Task: estimate the r2SCAN result for the (010) face of Ca2Mn2P2N (space group #12) (film thickness 3.7 Å).
Answer: work function 3.8 eV

Task: estimate the r2SCAN result for Au2Cu4MgZn (space group #21).
Answer: mean distance from Mg to its 12 nearest neighbours 2.708 Å

Q: What does RS-DDH give for Zr incorporated on the Sc sublattice (site 2 of 2) in Sc2InAl2N5 (space group #107) (1 in every 10 substituted) (remark: doubtful)?
A: The net spin moment of the cell is 0.000 μB and the largest spin moment on one atom is 0.000 μB.

Task: estimate the SCAN+rVV10 result for the neutral Ga self-interstitial in Ni6ZnGa8 (space group #148) (30-atom supercell, referenced to the pure elements) (remark: doubtful: it includes the strain energy of another functional's geometry).
Answer: defect formation energy 0.4 eV

Q: What does r2SCAN give for Zn3HgS3Te (space group #38)?
A: The hole mass (harmonic mean over directions) is 0.275 m_e.

Q: What does HSE06 give for a neutral In vacancy in NbAgIn2 (space group P4/mmm) (32-atom cell, from the pure elements) (remark: doubtful: it includes the strain energy of another functional's geometry)?
A: The defect formation energy is 1.8 eV.

Q: What does r2SCAN give for MgRh2Si (space group #225)?
A: The lattice constant a is 5.952 Å, the density is 8.136 g/cm³, the mean distance to the nearest neighbour is 2.577 Å and the shortest distance between two atoms is 2.577 Å.

Task: estimate the HSE06 result for In incorporated on the Ge sublattice in ZnGeO3 (zinc metagermanate) (space group #62) (1 in every 8 substituted).
Answer: theoretical widest gap near the Fermi level 3.321 eV, theoretical gap between filled and empty levels 0.000 eV, net spin moment of the cell 1 μB and largest spin moment on one atom 0.167 μB

Q: What does v2-sregTM give for the neutral As self-interstitial in Hf4Sb2AsP (space group #164) (32-atom supercell)?
A: The density of states within about 0.4 eV of the Fermi level is 0.340 states/eV per atom.

Task: estimate the MVS result for TaWS3Te (space group #1).
Answer: density of states within about 0.4 eV of the Fermi level 0.398 states/eV per atom

Q: What does PBEsol give for the (110) face of Zr4WZn3 (space group #123) (film thickness 4.7 Å)?
A: The work function is 4.1 eV.

Q: What does HSE06 give for neutral antisite Al on the In sublattice in InAl2BN4 (space group #111) (32-atom supercell)?
A: The theoretical widest gap near the Fermi level is 3.591 eV and the theoretical gap between filled and empty levels is 3.591 eV.

Task: estimate the r2SCAN result for the (10-10) surface of SrCa2MgAu4 (space group R-3m) (5.7 Å film).
Answer: work function 3.0 eV

Q: What does r²SCAN+rVV10 give for the neutral Cs self-interstitial in CsVN2 (space group #227) (32-atom supercell, referenced to the pure elements)?
A: The defect formation energy is 5.7 eV.

Q: What does EAM (force field) give for the (10-11) face of Pd4Ag (space group #166) (film thickness 4.8 Å)?
A: The surface energy is 1.6 J/m2.

Q: What does HSE06 give for a neutral Ta vacancy (site 1 of 5) in Ta5W2VC8 (space group #8) (48-atom supercell, referenced to the pure elements) (remark: doubtful: it includes the strain energy of another functional's geometry)?
A: The defect formation energy is 4.2 eV.

Task: estimate the optB88-vdW result for SrGa6 (space group #123).
Answer: density of states within about 0.4 eV of the Fermi level 0.307 states/eV per atom

Task: estimate the AM05 result for a neutral Sn vacancy (next to 1 Ge, 1 Si and 2 Sn) in Sn3Ge2Si7 (space group #8) (36-atom supercell).
Answer: density of states within about 0.4 eV of the Fermi level 0.139 states/eV per atom

Q: What does PBEsol give for the (001) face of Sc4BBi2 (space group #139) (film thickness 7.5 Å)?
A: The work function is 3.0 eV.

Q: What does PBEsol give for a neutral Cs vacancy in CsH2N (space group #1) (52-atom supercell)?
A: The net spin moment of the cell is 1 μB.

Q: What does r2SCAN give for YZn12 (space group C2/m)?
A: The density of states within about 0.4 eV of the Fermi level is 0.202 states/eV per atom.

Task: estimate the r2SCAN result for V4W3 (space group #139).
Answer: theoretical band gap 0.0 eV

Task: estimate the BEEF-vdW result for Ga incorporated on the Pt sublattice in Sr2PtPd3 (space group #166) (1 in every 4 substituted) (remark: doubtful: it includes the strain energy of another functional's geometry).
Answer: substitution energy 0.0 eV

Q: What does PBEsol give for Ir13AuRh2 (space group C2) (far pair) (remark: doubtful)?
A: The interaction energy of the pair (negative for attraction) is 0.045 eV.